First-principles data

## CsCl-type CsI
r²SCAN+rVV10 results
5p-projected electron count per Cs site in the occupied bands: 6.0
occupied Cs 5p band centre relative to the VBM: -7.34 eV
5p-projected electron count per I site in the occupied bands: 5.7
occupied I 5p band centre relative to the VBM: -0.69 eV